Q: What does DFT-PBEsol give for C at the Mg position (C(Mg)) in magnesium oxide in Fm-3m (charge +2, C relaxed off the site)?
A: The carbon–oxygen separation (3 closest O atoms neighbouring C or its initial position) is 1.31 angstrom, the k_stretch(C–O) for the 3 nearest O neighbouring C or its starting site is 31.7 eV/Å², the carbon–oxygen separation for the 4th to 6th nearest O atoms in the combined coordination environment of C and its original site is 2.83 angstrom and the stretching constant k(C–O) for the 4th–6th nearest O among atoms neighboring C or its starting site is -1.4 eV/Å².